* clean (100) surface of TiN, surface Ti atom (bonded to 5 N, and to N of the adsorbate; 0.1 Å below the adsorbate-free surface's top heavy atom) beside intact adsorbed MeNH2, coverage 0.86 per nm²: r²SCAN+rVV10 shortest bond length Ti-N 2.08 Å, longest bond length Ti-N 2.13 Å, bond length Ti-N (to the adsorbate) 2.28 Å